We ran r2SCAN+D3(BJ)-ATM on La6IrO12 in R-3 and found that its formation enthalpy is -3.16 eV/atom. When WRuIrCo in Pmmm is calculated with DFT-r2SCAN, the formation enthalpy is -0.09 eV/atom. When La2SbO2 in I4/mmm is calculated with DFT-r2SCAN, the formation enthalpy is -2.95 eV/atom. We ran DFT (LDA) on MgNbZnNi in F-43m and found that its formation enthalpy is -0.08 eV/atom. When InGa5PBi5 in Pmm2 is calculated with DFT-HSE06 (remark: doubtful: it includes the strain energy of another functional's geometry), the formation enthalpy is -0.05 eV/atom. When Mg2PtZn in P63/mmc is calculated with DFT-HSE06, the formation enthalpy is -0.61 eV/atom. We ran DFT (LDA) on ordered Bi2Se0.5Te2.5 in C2/m and found that its formation enthalpy is -0.12 eV/atom. We ran DFT-r2SCAN on Ta3WCo2 in Fmm2 and found that its formation enthalpy is -0.12 eV/atom. We ran DFT-PBEsol on TaC2 in P6/mmm and found that its formation enthalpy is 1.27 eV/atom. We ran DFT-r2SCAN on BaSr2SnO in P4/mmm and found that its formation enthalpy is -1.66 eV/atom. We ran PET-OMAD-S (machine-learned potential) on RbLiMgS2 in I-4m2 and found that its formation enthalpy is -1.39 eV/atom. When SrCaPdGa in Amm2 is calculated with SCAN (remark: doubtful: it includes the strain energy of another functional's geometry), the formation enthalpy is -0.63 eV/atom. When HfZrSe2Te2 in P-3m1 is calculated with r2SCAN+D3(BJ), the formation enthalpy is -1.29 eV/atom. When Zr3PtSe8 in P-3m1 is calculated with DFT (LDA) (remark: doubtful: it includes the strain energy of another functional's geometry), the formation enthalpy is -1.10 eV/atom. When Ba3Bi2O8 in R-3m is calculated with DFT-r2SCAN, the formation enthalpy is -1.92 eV/atom. When ordered Sn0.375Ge0.625 in R3m is calculated with PET-MAD-S 1.6 (machine-learned potential), the formation enthalpy is 0.08 eV/atom. We ran DFT-r2SCAN on TaNiAs in P-62m and found that its formation enthalpy is -0.37 eV/atom. When BaAs2Bi in C2/m is calculated with vdW-DF-cx (remark: doubtful: it includes the strain energy of another functional's geometry), the formation enthalpy is -0.53 eV/atom. When ordered Sn0.6Ge0.2Si0.2 in R3m is calculated with DFT-r2SCAN, the formation enthalpy is 0.09 eV/atom. When NaGaSTe in Cc is calculated with DFT-PBEsol, the formation enthalpy is -0.75 eV/atom. When ordered Ba0.8Sr0.2Te in I4/mmm is calculated with DFT-r2SCAN, the formation enthalpy is -2.10 eV/atom. We ran PET-OMat-S (machine-learned potential) on YFeAl2 in Cmcm and found that its formation enthalpy is -0.36 eV/atom. When CsBe4P3 in P4/mmm is calculated with DFT-r2SCAN, the formation enthalpy is -0.46 eV/atom. When AsPO4 in Cmcm is calculated with r2SCAN+D3(BJ), the formation enthalpy is -1.80 eV/atom. We ran DFT-HSE06 on Ca2Fe4B4ON in Cmmm (remark: doubtful) and found that its formation enthalpy is -0.49 eV/atom. When Zr4N2TeSe in P-6m2 is calculated with MACE-MPA-0 (machine-learned potential), the formation enthalpy is -1.34 eV/atom. We ran DFT-HSE06 on Ca2TaNO3 in Cmcm and found that its formation enthalpy is -2.61 eV/atom. When In2TiAlSb2P2 in P1 is calculated with DFT-HSE06 (remark: doubtful: it includes the strain energy of another functional's geometry), the formation enthalpy is -0.31 eV/atom. When Al3Ga3P4As2 in P3m1 is calculated with PET-OMAD-S (machine-learned potential), the formation enthalpy is -0.44 eV/atom. We ran TM on CaBe2PAs in I4mm and found that its formation enthalpy is -0.62 eV/atom. When HfZrSi in P63/mmc is calculated with r2SCAN+rVV10, the formation enthalpy is -0.60 eV/atom. When NbMoSi4C6 in Pmm2 is calculated with DFT-PBEsol, the formation enthalpy is 0.04 eV/atom.